Computed values

Compound, Space group, Theory, Cell volume per atom [Å^3/atom]
Al2ReO3(CN)3, R3, r2SCAN, 12